Computed values

r²SCAN+rVV10 run on CsSrBi (space group F-43m) finished: mass per unit volume = 4.69 g/cc, signed distance to the hull of all other phases (positive above) = 242 meV per atom, energy of cohesion = 2.42 eV/atom